crystal  space group  system  functional  remark  result
CuAl  No. 12  random distribution of aluminum vacancies, Al-site fraction 6%, overall site fraction 3.0/100  GGA-PBEsol  -  volumetric mass density 5.50 g/cm^3; ΔV/V_0 vs. the defect-free crystal with equal site count (uncertainty ≥ 0.5 percentage points) -1.4 %
Sr-Si co-doped wurtzite AlN with 4.17% Sr and 4.17% Si on the cation sites  -  cell and ions relaxed to zero stress, single Al44Sr2Si2N48 SQS cell  r2SCAN+rVV10  -  crystallographic density 3.399 g/cm^3; effective frequency of polar phonons polarized perpendicular to c 650 cm⁻¹; effective frequency of polar phonons polarised along c 560 cm⁻¹
glassy Ta36Si14N50  -  spin-unpolarized  r²SCAN  not checked against measurements; a learned potential made the glass  mass-to-volume ratio 10.23 g/cm^3; density of states at the Fermi level 0.20 states/(eV atom)
glassy Mo36Si18N46  -  spin-unpolarized  r²SCAN  not checked against measurements; a learned potential made the glass  mass-to-volume ratio 6.60 g/cm^3; density of states at the Fermi level 0.28 states/(eV atom)
cation-codoped polar orthorhombic ZrO2 containing La (3.12% of cation sites) and Nb (3.12% of cation sites)  -  cell and ions relaxed to zero stress, single Zr30LaNbO64 SQS cell  r2SCAN+rVV10  -  crystallographic density 6.057 g/cm^3; effective polar vibrational mode frequency 297 cm⁻¹
gadolinium-doped wurtzite AlN (8.33% of cation sites)  -  cell and ions relaxed to zero stress, single Al44Gd4N48 SQS cell  r2SCAN+rVV10  -  crystallographic density 3.933 g/cm^3; effective frequency of polar phonons polarized perpendicular to c 632 cm⁻¹; effective frequency of polar phonons polarised along c 567 cm⁻¹
(La, Nb) co-doped monoclinic HfO2 (P21/c) with 12.5% La and 12.5% Nb on the cation sites  -  cell and ions relaxed to zero stress, single Hf24La4Nb4O64 SQS cell  r2SCAN+rVV10  -  crystallographic density 9.037 g/cm^3; effective polar vibrational mode frequency 306 cm⁻¹
(Gd, Ta) co-doped monoclinic HfO2 (P21/c) with 3.12% Gd and 3.12% Ta on the cation sites  -  cell and ions relaxed to zero stress, single Hf30GdTaO64 SQS cell  r2SCAN+rVV10  -  crystallographic density 10.143 g/cm^3; effective polar vibrational mode frequency 343 cm⁻¹
(Sc, Ta) co-doped monoclinic Hf0.5Zr0.5O2 (P21/c) with 12.5% Sc and 12.5% Ta on the cation sites  -  cell and ions relaxed to zero stress, single Hf12Zr12Sc4Ta4O64 SQS cell  r2SCAN+rVV10  -  crystallographic density 7.860 g/cm^3; effective polar vibrational mode frequency 347 cm⁻¹
amorphous TiSi  -  -  r²SCAN  not checked against measurements; a learned potential made the glass  density 4.21 g/cm³; rough bulk modulus 140 GPa
tantalum nitride (TaN)  No. 225  random distribution of nitrogen vacancies, N-site fraction 24%, overall site fraction 12.0/100  GGA-PBEsol  the perfect host distorts too  volumetric mass density 15.6 g/cm^3; ΔV/V_0 vs. the defect-free crystal with equal site count (uncertainty ≥ 0.5 percentage points) -3.1 %
wurtzite AlN with Hf on 6.25% of the cation sites and compensating vacancies on 2.08% of the cation sites  -  (0001) film at -2% biaxial strain, one quasi-random Al44Hf3N48 cell  r2SCAN+rVV10  -  crystallographic density 3.999 g/cm^3; effective frequency of polar phonons polarized perpendicular to c 673 cm⁻¹; effective frequency of polar phonons polarised along c 607 cm⁻¹
RhSi  Pnma  randomly placed Rh atoms on Si sites, 6.0 per 100 lattice sites, or 12% of the Si sites  GGA-PBEsol  many defects may have changed form on relaxing; a cell changed shape, which a film might not allow  volumetric mass density 8.57 g/cm^3; ΔV/V_0 vs. the defect-free crystal with equal site count (uncertainty ≥ 0.5 percentage points) 0.3 %
polar orthorhombic (Pca21) Hf0.5Zr0.5O2 with Se on 3.12% of the anion sites  -  stress-free, one quasi-random Hf16Zr16O62Se2 cell  r2SCAN+rVV10  -  crystallographic density 8.290 g/cm^3; effective polar vibrational mode frequency 290 cm⁻¹
molybdenum (Mo)  No. 229  B atoms randomly occupying interstitial sites, c = 3.0/100 per lattice site  GGA-PBEsol  -  volumetric mass density 10.3 g/cm^3; ΔV/V_0 vs. the defect-free crystal with equal site count (uncertainty ≥ 0.5 percentage points) 1.9 %
ZrAl  No. 63  randomly distributed substitutional Al on Zr sites, Zr-site fraction 12%, overall site fraction 6.2/100  GGA-PBEsol  -  volumetric mass density 4.86 g/cm^3; ΔV/V_0 vs. the defect-free crystal with equal site count (uncertainty ≥ 0.5 percentage points) -2.1 %
P42/nmc-phase Hf0.5Zr0.5O2 whose cation sites are 6.25% Y and whose O sites are 1.56% vacant, the vacancies compensating the dopant  -  in-plane cell vectors of the polar phase's (001) plane scaled by +3% biaxial strain, own orientation of lowest energy, one special quasi-random Hf15Zr15Y2O63 cell  r2SCAN+rVV10  the tetragonal cell is distorted, and is tetragonal only on average  crystallographic density 7.617 g/cm^3; effective polar vibrational mode frequency 256 cm⁻¹
P42/nmc-phase HfO2 with 3.12% Si cation substitution and uncompensated vacancies on 1.56% of the O sites  -  cell and ions relaxed to zero stress, single Hf31SiO63 SQS cell  r2SCAN+rVV10  -  crystallographic density 10.387 g/cm^3
P42/nmc-phase Hf0.5Zr0.5O2 whose cation sites are 6.25% Pb and whose O sites are 3.12% vacant, the vacancies compensating the dopant  -  cell and ions relaxed to zero stress, single Hf15Zr15Pb2O62 SQS cell  r2SCAN+rVV10  the tetragonal cell is distorted, and is tetragonal only on average  crystallographic density 8.336 g/cm^3; effective polar vibrational mode frequency 269 cm⁻¹
Al3Li  No. 221  antisite mixing between the sublattices, degree of long-range order η = 0.74, 1 for perfect order, 0 for a random alloy  GGA-PBEsol  -  volumetric mass density 2.26 g/cm^3; ΔV/V_0 vs. the defect-free crystal with equal site count (uncertainty ≥ 0.5 percentage points) 1.0 %
P42/nmc-phase HfO2 whose cation sites are 6.25% Sc and whose O sites are 1.56% vacant, the vacancies compensating the dopant  -  cell and ions relaxed to zero stress, single Hf30Sc2O63 SQS cell  r2SCAN+rVV10  -  crystallographic density 10.209 g/cm^3; effective polar vibrational mode frequency 160 cm⁻¹
P42/nmc-phase ZrO2 with 3.12% Sn cation substitution and uncompensated vacancies on 1.56% of the O sites  -  cell and ions relaxed to zero stress, single Zr31SnO63 SQS cell  r2SCAN+rVV10  -  crystallographic density 6.099 g/cm^3; effective polar vibrational mode frequency 212 cm⁻¹
La-substituted m-phase ZrO2 (P21/c) with a La cation fraction of 6.25% and a compensating O-vacancy fraction of 1.56%  -  cell and ions relaxed to zero stress, single Zr30La2O63 SQS cell  r2SCAN+rVV10  -  crystallographic density 5.874 g/cm^3; effective polar vibrational mode frequency 333 cm⁻¹
vacancy-compensated Dy-doped Pca2₁ Hf0.5Zr0.5O2, Dy on 12.5% of cation sites and vacancies on 3.12% of O sites  -  cell and ions relaxed to zero stress, single Hf14Zr14Dy4O62 SQS cell  r2SCAN+rVV10  -  crystallographic density 8.205 g/cm^3; effective polar vibrational mode frequency 286 cm⁻¹
w-GaN:Sc with Sc at 25% of cation sites, filling adjacent (0001) cation layers successively  -  fully relaxed Ga36Sc12N48 supercell  r2SCAN+rVV10  -  crystallographic density 5.341 g/cm^3; effective frequency of polar phonons polarized perpendicular to c 540 cm⁻¹; effective frequency of polar phonons polarised along c 513 cm⁻¹
wurtzite GaN with La on 16.7% of the cation sites  -  stress-free, one quasi-random Ga40La8N48 cell  r2SCAN+rVV10  -  crystallographic density 6.244 g/cm^3; effective frequency of polar phonons polarized perpendicular to c 458 cm⁻¹; effective frequency of polar phonons polarised along c 427 cm⁻¹
structurally amorphous OsSi  -  quenched from the melt  GGA-PBEsol  not fully relaxed; a learned potential made the glass  mass-to-volume ratio m/V 12.8 g/cm^3; volume change from the Pm-3m crystal with as many atoms (uncertain by 0.5 points or more) 11.5 %
tetragonal (P42/nmc) ZrO2  -  clamped to the polar phase's (111) plane at -1% biaxial strain, in its own lowest orientation  r2SCAN+rVV10  -  crystallographic density 6.124 g/cm^3; effective polar vibrational mode frequency 208 cm⁻¹
titanium-doped ZrO2 in the polar Pca2_1 phase, Ti on 12.5% of cation sites  -  (111) film, biaxial strain ε = -2%, one quasi-random cation arrangement in a Zr28Ti4O64 cell  r2SCAN+rVV10  -  crystallographic density 6.023 g/cm^3; effective polar vibrational mode frequency 305 cm⁻¹
indium-doped wurtzite Ga0.75Sc0.25N (8.33% of cation sites)  -  cell and ions relaxed to zero stress, single Ga32Sc12In4N48 SQS cell  r2SCAN+rVV10  -  crystallographic density 5.481 g/cm^3; effective frequency of polar phonons polarized perpendicular to c 533 cm⁻¹; effective frequency of polar phonons polarised along c 474 cm⁻¹
indium-doped wurtzite Al0.67Sc0.33N (4.17% of cation sites)  -  cell and ions relaxed to zero stress, single Al30Sc16In2N48 SQS cell  r2SCAN+rVV10  -  crystallographic density 3.594 g/cm^3; effective frequency of polar phonons polarized perpendicular to c 604 cm⁻¹; effective frequency of polar phonons polarised along c 488 cm⁻¹
solid Ga(BH4)(Me)2  -  molecular lattice, space group P212121, primitive-cell Z = 4  rev-vdW-DF2  -  dens. 1.466 g/cm^3; shortest of the three unit-cell edge lengths 6.199 Å; intermediate lattice parameter 7.371 Å; largest of the lattice parameters a, b and c 11.370 Å; lowest zone-center optical phonon frequency 20 cm⁻¹